Simulation summary

Calculations on Ga2NbTi3C2 (space group P3m1, No. 156) with r2SCAN yield a bulk modulus of 162 GPa.
Calculations on Zn4Ag2Cu3 (space group C2/m, No. 12) with r2SCAN yield a bulk modulus of 122 GPa.
With r2SCAN, we obtain for GaNi4Ca2P3 (space group P-4m2, No. 115) a bulk modulus of 125 GPa.
With r2SCAN, we obtain for RhAsP (space group P21/c, No. 14) a bulk modulus of 162 GPa.